Compound, Space group, System, Functional, Remark, Result
Ge(100)-(2×1) slab with one OH at the same end of every dimer in a row and one H at the opposite end, -, "surface Ge atom (bonded to 3 Ge, and to C of the adsorbate; 1.5 Å below the adsorbate-free surface's top heavy atom) beside reacted ZnEt2 (split into C2H6OZn (with OH from the slab, on O) and C2H5 (on Ge)), areal coverage of 0.78 per square nanometer", r2SCAN ΔSCF on r2SCAN+rVV10 geometries, "its lab check passed, but had no case like this; a 3p hole stands in for the 3d one; other products may be lower", "Ge 3d5/2 BE (vs. E_vac of the adsorbate-free surface, one-point calibration to experiment) 33.92 eV; Ge 3d5/2 BE shift from the substrate signal 0.08 eV; Ge 3d5/2 BE shift from the substrate line (initial-state part only) -0.09 eV; relaxation contribution to the Ge 3d5/2 chemical shift with respect to the substrate peak 0.17 eV"
SiCl2I2(ads) → SiClI2(ads) + Cl(ads) on Si-terminated Mo5Si3(110), -, -, RPBE//rev-vdW-DF2, DFT didn't follow the whole path, apparent activation energy relative to the gas-phase reactant 0.46 eV
TaN, P-62m, "Na migration by the vacancy mechanism, on Ta's site, paired with a vacancy of Ta", optB86b-vdW on r2SCAN geometries, the same calculation in r2SCAN missed its lab check; may not be converged with the cell's size, E_a for diffusion at constant c_v 4.48 eV
SiTi, Pnma, "Br interstitial defect, most stable configuration, Br on the site of a displaced Si atom, 5 Ti and 2 Si neighboring Br, host Si left off lattice positions, Br from HBr with H2 evolution", DFT (r2SCAN), "not checked against measurements; the lowest interstitial has a host atom off its site, which may take a high barrier to reach; in the undisturbed crystal it would dissolve less, bind to vacancies more strongly and perhaps move faster; the small cell strains the interstitial, raising its energy", energy of solution ΔE_sol (ZPE not included) 7.08 eV; zero-point-corrected energy of solution ΔE_sol 7.09 eV